Calculated properties

Q: What does HSE06-D3(BJ)//r²SCAN+rVV10 give for the etch step (*O)3Si(OH) + HF(g) + H2O(g) → (*O)2SiF(OH) + *OH + H2O(g) (HF breaking the Si-O back bond, with H2O as the proton's relay) on amorphous SiO2 surface with OSiMe3 and OH coverages of 2.1 and 2.1 nm⁻², respectively (initial d(Si-O) = 1.60, 1.61, 1.62, 1.65 Å at the reacting Si, 1.61 Å bond broken, cell area 1.45 nm²) (remark: not checked against measurements; a better way to the gas may need less; one patch of a glass that a learned potential made; one site of one small amorphous model; the product is barely a minimum)?
A: The desorption energy of the gas-phase product is 0.40 eV.

Task: estimate the GGA-PBEsol result for a single Pd adatom at a B step (with a triangular microfacet) of Pt(111) (remark: the same calculation in r2SCAN+rVV10 missed its lab check on metal adatoms).
Answer: adsorption energy at the step foot, relative to the free atom (negative = bound) -4.272 eV

Task: estimate the PBE0-D3(BJ)/SMD//B3LYP-D4 with 12 explicit outer waters result for the aqueous equilibrium [Ag(C5H7O2)(H2O)2] ⇌ [Ag(C5H7O2)(OH)]⁻ + H2O + H⁺ (ligand, in any protonation state: acetylacetonate) (remark: the same calculation in ωB97M-V/SMD missed its lab check; the method's mean absolute error on like measurements is 2.2 log units).
Answer: pKa (25 °C) 8.6

Q: What does RPBE give for a single Bi adatom on θ-TaN(0001), with a full layer of NH in the places of the next N (remark: the same calculation in r2SCAN+rVV10 missed its lab check on metal adatoms; it has partly or wholly broken a bond of the surface; an idealized termination)?
A: The adsorption energy relative to the free atom (negative = bound) is -0.196 eV.

Q: What does rev-vdW-DF2 give for the reaction Co(Me-amd)2* → Co(CH3NC(CH2)NCH3)(Me-amd)* + H* on Si-terminated CoSi2(111) precovered with 8.1 H per nm² (1.49 nm² cell, Me-amd: N,N'-dimethylacetamidinate) (remark: this method missed its lab check on clean surfaces' barriers; it may split as it lands; the layer has a lower arrangement that the search missed)?
A: The transition-state energy relative to the adsorbed reactant is 1.42 eV.

Q: What does r²SCAN+rVV10 give for the reaction O-AlMe(OiPr)* + H2O2 → O-Al(OMe)(OiPr)* + H2O (oxidant's insertion; following O-H* + AlMe2(OiPr) → O-AlMe(OiPr)* + CH4; the grafted Al is bonded to one O and one OH of the surface) on hydroxylated alpha-Al2O3 (0001) surface with 15.3 bridging OH groups per square nanometre (slab model with a 1.37 nm² lateral cell)?
A: The Al-O bond length of the newly formed bond in the product is 1.72 Å and the C-O bond length of the newly formed bond in the product is 1.39 Å.

Q: What does r²SCAN give for diffusive transport of N in a bulk bcc W matrix (remark: this method missed its lab check)?
A: The Q = E_f + E_m (E_f = 0 if no defect must form) is 0.82 eV.

Task: estimate the HSE06 on r²SCAN geometries result for the metal atom (of those within 4 Å) whose 1s level changes most at interstitial H (charge +1) in amorphous gallium zinc oxide with an atomic Ga:Zn ratio of 2:1 (remark: such values missed their lab check; a learned potential made the glass; some sites include a lasting rearrangement of the glass).
Answer: highest gallium-71 quadrupolar coupling magnitude C_Q across 19 sites where the atom is gallium 33.6 MHz, 1σ scatter in the magnitude of C_Q(⁷¹Ga) over 19 sites occupied by Ga 6.6 MHz, average absolute C_Q of ⁷¹Ga, 14 sites with 4 O neighbours 19.0 MHz and average absolute C_Q of ⁷¹Ga, 4 sites with 5 O neighbours 18.8 MHz

Q: What does PBEsol on HSE06 geometries give for the v_{O}–Ge_{Y} center in C-type yttrium(III) oxide (charge 0, spin 1/2, on the Y site with 6 O at a mean 2.28 Å, about C1 symmetry, nucleus: Y with 5 O at 2.17 to 2.31 Å, 3.71 Å from the atom with the most spin) (remark: this charge is never the stable one)?
A: The Voronoi spin population of the atom is 0.098 electrons.

Task: estimate the PBE0-D3(BJ)/SMD//B3LYP-D4 result for ethylenediamine-assisted hydrolysis of the Si–C bond in the low-k organosilicate cluster model Si(OH)F2–CH3 in aqueous solution (3 added explicit waters, c(etchant) = 1 mol/L, along the associative path) (remark: this method missed its lab check).
Answer: free energy of the pre-reaction complex with respect to the isolated reactants at 25 °C -7.2 kJ/mol, ΔG(separated reactants → TS1) for Si-O formation with 2 H transfers at 25 °C 36.7 kJ/mol, relative Gibbs energy of the intermediate adduct (25 °C, separated reactants taken as zero) -1.6 kJ/mol, free energy of the second transition state (Si–C bond breaking and hydrogen transfer) relative to the isolated reactants at 25 °C 137.0 kJ/mol and ΔG_PC relative to isolated reactants (T = 25 °C) -87.1 kJ/mol

Q: What does ωB97M-V//ωB97X-D3(BJ) give for the gas-phase dissociation RuH(iPr-amd)(CO)2⁺ → RuH(CO)2 + iPr-amd⁺ (rearranged) (iPr-amd: N,N'-diisopropylacetamidinato) (remark: not checked against measurements)?
A: The dissociation energy (T = 0 K) is 2.63 eV.

Q: What does r²SCAN give for Mo at the coincidence interface of Ru(0001) with TiN(001) (one solute atom per 1.01 nm², matched at 16:11 surface cells, rotated by 4.3°, TiN strained by 3.1% and -0.2%) (remark: not checked against measurements; an idealized interface, with no sites tried inside the TiN)?
A: The ΔE_seg (free surface) for a solute moving from a bulk Ru substitutional site onto the Ru fracture surface, negative if bound is -0.43 eV.

Q: What does PBEsol on r²SCAN geometries give for osmium impurity atoms dissolved in tantalum monocarbide [Fm-3m, No. 225] (chemical potentials bounded by the elemental phases or spontaneous vacancy formation, competing compounds not considered) (remark: the same calculation in r2SCAN missed its lab check)?
A: The activation energy for Ta-vacancy-mediated diffusion at equilibrium under Ta-rich conditions, referenced to the most stable site is 7.90 eV, the equilibrium activation energy for diffusion by the C vacancy mechanism, relative to its most stable site (Ta-rich limit) is 5.95 eV, the equilibrium activation energy for diffusion by the Ta vacancy mechanism, relative to its most stable site (C-rich limit) is 7.47 eV and the activation energy for C-vacancy-mediated diffusion at equilibrium under C-rich conditions, referenced to the most stable site is 7.24 eV.

Q: What does r²SCAN+rVV10 give for Ta4 cluster adsorbed on monolayer MoSe2 (energetically preferred flat adsorption geometry) (remark: the flat form isn't level)?
A: The minimum Ta-Ta interatomic distance in the cluster is 2.46 Å, the d_min to surface Se is 2.53 Å, the cluster charge by Bader (QTAIM) partitioning is 1.61 e, the net spin magnetization of the cluster by Hirshfeld partitioning is 1.0 Bohr magnetons and the binding energy of the cluster to the surface, relative to the free cluster in the same frozen geometry (positive if bound) is 4.41 eV.

Task: estimate the RPBE ΔSCF on r²SCAN+rVV10 geometries result for a Cl atom (in ClGa; bonded to Ga, and to Ti of the surface) of reacted GaCl3 (split into ClGa (on Ti) and 2 × Cl (on Ti)) on bare TiN (100) substrate (θ = 0.86 nm⁻²) (remark: its lab check passed, but had no case like this; other products may be lower).
Answer: Cl 2p3/2 binding energy (referenced to the Fermi level, calibrated to one measured line) 198.59 eV

Task: estimate the PBEsol ΔSCF on HSE06 geometries result for an O atom (bonded to 3 Ga at 1.96 to 2.03 Å; 0.1 Å from the defect's centre; 1.3 Å into the GaN from the interface at the Ga face (0001) of GaN) at an N vacancy (charge +1; 1.3 Å into the GaN from the interface at the Ga face (0001) of GaN) in a stack of GaN/SiO2 heterostructure formed on the polar surfaces of GaN (remark: atoms' shifts narrowly missed their lab check; one small model of the interface; atoms move off their sites; includes this model's interface dipole).
Answer: ΔE_B(O 1s) referenced to the average line position inside the a-SiO2 layer without the defect 0.21 eV, initial-state contribution to the O 1s core-level shift relative to the mean line position inside defect-free amorphous SiO2 2.31 eV and final-state shift ΔE_FS(O 1s) vs. the mean line inside a-SiO2 without the defect -2.10 eV

Q: What does DD-r²SCAN + one-dimensional multiphonon theory with HSE06 coupling give for the v_{Zn}–In_{Zn} center in wurtzite zinc(II) oxide [P63mc, No. 186] (μ_tot(q = +1) = 2 μB, μ_tot(q = 0) = 1 μB) (remark: from an extrapolated curve; other routes probably dominate; such values missed their lab check badly, and real capture can be far faster)?
A: The electron trapping cross-section at room temperature, direct multiphonon mechanism, trap charge +1 before capture is 6.3e-21 cm².

Q: What does transition-state theory on r²SCAN+rVV10 give for the reaction Ge-Se + NH3 → Ge-NH2 + H-Se of one molecule with one Ge-Se bond in GeSe in the amorphous state (for one 2.5 Å Ge–Se bond chosen for its low-energy transition state, attacked Ge coordinated by 2 Se, leaving Se by 2 Ge, Ge–Se–Ge angle 93°) (remark: not checked against measurements; a learned potential made the glass; may be several orders of magnitude too high; the attacked bond doesn't fully break; no tunnelling or back reaction)?
A: The log10 of the reaction rate constant k in s⁻¹ at 25 °C, starting from the molecular precursor state beside the bond is -14.7 and the decadic logarithm of the rate in s⁻¹, normalised per bond, with the dissolved molecules in equilibrium with 1 bar of gas at 25 °C is -15.0.

Q: What does r²SCAN+rVV10 give for the reaction OH* → O* + H* (ligand's decomposition on a metal; following H2O → OH* + H) on bare Ta(110) (1.23 nm² cell) (remark: not checked against measurements)?
A: The reaction energy ΔE is -1.66 eV.

Task: estimate the r²SCAN result for B1-phase Al0.75Sc0.25N with Zn occupying 4.17% and Si occupying 4.17% of cation sites (zero stress, one Al32Sc12Si2Zn2N48 special quasirandom structure (SQS)) (remark: not checked against measurements).
Answer: unit-cell parameter a 4.179 Å

Q: What does transition-state theory on r²SCAN+rVV10 give for the reaction SiH2Cl* → SiH2* + Cl* (decomposition of an adsorbed fragment; the group's Cl moves to a surface Ge atom that is three or more bonds from its site, and its Si atom bonds to a surface Ge atom that is two bonds from its site) at the two atoms of one dimer (Ge-SiH2Cl and Ge-Cl) on Ge(001)-(2×1) with no spectator adsorbates around the reaction site (slab model with a 2.56 nm² lateral cell) (remark: this method missed its lab check on barriers; a higher saddle may lie on the way; a state with two lone dangling bonds may have a lower, spin-polarized form; other bonds change too; the reference surface relaxed to a lower form)?
A: The log10[k(300 °C)/s⁻¹] is 0.2, the log10[k(400 °C)/s⁻¹] is 2.0 and the log10[k(500 °C)/s⁻¹] is 3.3.

Task: estimate the r²SCAN result for a Ga atom (bonded to 5 O; 2.80 Å from the defect) at interstitial H (charge +1; as a hydroxyl; nearest metals Ga at 2.5 Å, Ga at 2.5 Å, Ga at 2.6 Å, Ga at 2.8 Å and Ga at 2.8 Å) in Ga2O3 in the amorphous state (remark: not checked against measurements; a learned potential made the glass; without the cell's charged background, about 0.2 eV higher per unit of positive charge; with the core hole its sign may differ).
Answer: initial-state chemical shift of the Ga 1s binding energy from its mean in the defect-free film -0.24 eV and initial-state chemical shift of the Ga 1s XPS binding energy from the same atom's defect-free value -0.04 eV

Task: estimate the PBEsol on HSE06 geometries result for the Ti_{In}–Mg_{In} center in bixbyite indium sesquioxide (charge +1, spin 1/2, on the In site with 6 O at a mean 2.18 Å and the In site with 6 O at a mean 2.19 Å, about C1 symmetry, nucleus: O with 1 Ti at 1.93 Å and 3 In at 2.32 to 2.48 Å, 2.25 Å from the atom with the most spin) (remark: a lower, rearranged state exists).
Answer: isotropic hyperfine parameter a for ¹⁷O -32.5 MHz, uniaxial hyperfine constant b of the oxygen-17 nucleus (A∥ = a + 2b) -49.4 MHz, electric quadrupole interaction constant eQV_zz/h of O-17 -3.96 MHz and Voronoi spin population of the atom 0.320 electrons

Q: What does r²SCAN+rVV10 give for the reaction Zr* + THF(g) → Zr(THF)* at a top Zr atom (originally bonded to 6 F; already out on the surface, 6.4 Å from its lattice site) on fluorinated m-ZrO2(-111) with 18.0 F/nm² (reconstructed surface, 1.33 nm² cell) (remark: not checked against measurements; includes a rearrangement of the surface; the surface has many rebuilt forms, and lower ones may exist; the surface is metastable, as it has a lower form)?
A: The ΔE_uptake of the ligand is -1.59 eV.

Task: estimate the TASK result for nitrogen substituting for oxygen near the interface of amorphous Al2O3 on amorphous InGa3Zn2O8 (a-Al2O3 side, 1.8 Å from interface 1, local coordination 2 Al + 1 Ga) (remark: one site in one model; the glass itself may hold the carrier; includes a wider rearrangement of the stack; the same calculation in HSE06 missed its lab check).
Answer: trap energy E_T − E_V for the +2/+1 transition, with respect to the a-InGa3Zn2O8 valence band 0.58 eV

Task: estimate the r²SCAN with semicore states result for an O atom (bonded to 2 In and 1 Ga at 1.85 to 2.17 Å) in In-Ga-Zn oxide (amorphous, 1:4:1 metal atomic ratio) (quenched structure 6, no defects) (remark: such values missed their lab check; a learned potential made the glass).
Answer: NQCC C_Q for ¹⁷O 5.07 MHz

Task: estimate the r²SCAN with semicore states result for the 60 Ga atoms in amorphous indium gallium oxide with an atomic In:Ga ratio of 1:5 (quenched structure 6, no defects) (remark: such values missed their lab check; a learned potential made the glass).
Answer: overall mean magnitude of the ⁷¹Ga NMR quadrupolar coupling C_Q 17.1 MHz, ⁷¹Ga QCC C_Q (mean magnitude over the 41 atoms with oxygen coordination number 4) 17.6 MHz and ⁷¹Ga QCC C_Q (mean magnitude over the 19 atoms with oxygen coordination number 5) 16.0 MHz

Q: What does LAK on r²SCAN geometries give for a Ga atom (bonded to 4 O at 1.81 to 1.88 Å) in amorphous gallium zinc oxide with an atomic Ga:Zn ratio of 1:2 (quenched structure 7, no defects) (remark: such values missed their lab check; a learned potential made the glass)?
A: The NQCC C_Q for Ga-71 is -14.3 MHz.

Task: estimate the r²SCAN on r²SCAN+rVV10 geometries result for intact adsorbed CF3 on bare C54-TiSi2(001) (coverage 0.64 per nm²) (remark: the thin slab distorts; the surface is metastable, as it has a lower form).
Answer: work function of the adsorbate-covered surface 3.93 eV

Task: estimate the harmonic transition-state theory on r²SCAN+rVV10//rev-vdW-DF2 result for the reaction SiH3CH3* → CH3* + SiH3* on Ru/Si-terminated CsCl-type RuSi(110) precovered with 6.2 CO per nm² (slab area 0.97 × 10⁻¹⁴ cm² per cell) (remark: the same calculation in rev-vdW-DF2 missed its lab check on clean surfaces' barriers; it may split as it lands; the surface itself rearranges).
Answer: base-10 logarithm of the forward reaction rate constant in s⁻¹ at 200 °C -3.9, base-10 logarithm of the forward reaction rate constant in s⁻¹ at 300 °C -1.0 and base-10 logarithm of the forward reaction rate constant in s⁻¹ at 400 °C 0.9

Q: What does HSE give for Ti_{Al} in wurtzite aluminium nitride [P63mc, No. 186] (μ_tot(q = +1) = 0 μB, μ_tot(q = 0) = 1 μB) (remark: from an extrapolated curve; such barriers missed their lab check, and real ones can be far lower)?
A: The electron capture barrier E_b (classical, CCD, initial charge state q = +1) is 0.45 eV.

Q: What does r²SCAN give for Tl-doped 3C-SiC (F-43m) with 6.25% of the Si sites substituted (3.0×10²¹ cm⁻³) (neutral dopants in a periodic supercell, lattice constants fixed at the undoped r2SCAN values, -43m site symmetry) (remark: not checked against measurements)?
A: The average Tl nearest-neighbor distance is 2.159 Å, the shift of Tl away from its nominal lattice site is 0.00 Å and the avg. NN bond length of the replaced host atom (undoped) is 1.887 Å.